Calculations on TaNb2W13 (Amm2) with MACE-MPA-0 (machine-learned potential) yield a bulk modulus of 340 GPa.

With PBEsol, we obtain for cubic W2VNb (F-43m, cubic) a bulk modulus of 256 GPa.